When the (010) surface of Rb2ZnI4 (P21/m) (ending in I over Rb2ZnI2, from the bulk band edges) is calculated with HSE, the E$_{vac}$ − E$_{VBM}$ is 6.61 eV. We ran r²SCAN with HSE06 band edges on a Sb substitutional on Sn in Sn$_7$GeO$_{16}$ (Immm, orthorhombic) (crystallographic site 2a located at 0, 0, 0) (remark: Its formation energy is below zero at every Fermi level, so either the crystal takes up this defect in bulk, or a competing phase that would limit it isn't listed) and found that its (0/+1) defect level above the top of the valence band is 2.81 eV and its (0/+1) defect level below the bottom of the conduction band is 0.02 eV.